Calculations on Ni₆Pd (No. 148) (under +2.25% shear between [11̄00] and [0001]) with DFT-PBE yield an average nearest-neighbor distance ⟨d_NN⟩ of 2.475 Å, a shortest center-to-vertex distance in the Pd coordination polyhedron of 2.551 Å and a maximum distance from Pd to its first-shell neighbors of 2.586 Å.

With PBE+D3(BJ), we obtain for ordered HfS₀.₅Se₁.₅ (No. 156) a single-crystal elastic constant C33 of 45.51 GPa, a single-crystal elastic constant C44 of 13.46 GPa and a Poisson's ratio from the Hill-averaged bulk and shear moduli of 0.209.

With DFT-PBEsol, we obtain for Pb₄SSe₂Te (No. 12) (remark: doubtful) an electron effective mass m* of 0.11 m₀.

Calculations on trimagnesium diphosphide (No. 164) (-0.5% isotropic strain within the (0001) plane) with DFT-PBEsol yield an E_strained − E_unstrained of 0.465 meV/atom and an average of the two in-plane principal stresses (tension taken as positive) of -0.779 GPa.

With hybrid DFT (HSE06), we obtain for Pb2ZrTiO6 (P4mm) (+2.4% biaxial strain in the (001) plane) a computed min. direct gap of 3.175 eV.

Calculations on In₂BSb₃ (No. 44) with DFT-PBE yield an E_form of 0.20 eV atom⁻¹.

Calculations on AgW₃ (No. 10) (+1% biaxial (001) strain at constant perpendicular cell length) with DFT-PBE yield an average nearest-neighbor distance ⟨d_NN⟩ of 2.712 Å, a shortest center-to-vertex distance in the Ag coordination polyhedron of 2.728 Å and a maximum distance from Ag to its first-shell neighbors of 3.269 Å.

Calculations on GaInY₂O₆ (No. 164) with hybrid DFT (HSE06) yield a computed band gap E_g of 2.67 eV.